Simulation summary

PBE run on Mn₃Sn in P6₃/mmc (remark: doubtful) finished: electronic density of states near the Fermi level (within about 0.2 eV) = 0.852 states/eV per atom, spin polarization P close to the Fermi level = 2.67 %
PBE run on WSiC2 in R3m, (11-20) surface, 7.8 Å film finished: electronic density of states near the Fermi level (within about 0.2 eV) = 0.410 states/eV per atom